DFT results

## clean Co(0001) surface, tricarbonyl(1,3-cyclohexadiene)ruthenium adsorbed, supercell area of 0.84 nm²
r2SCAN+rVV10 results
closest approach of the molecule's C to any surface Co atom: 1.85 Å
closest approach of the molecule's Ru to any surface Co atom: 2.57 Å
closest approach of the molecule's O to any surface Co atom: 2.15 Å
relative lengthening of the molecule's most elongated Ru-C bond upon adsorption: 13 %
net Bader charge of the adsorbed molecule: -1.62 e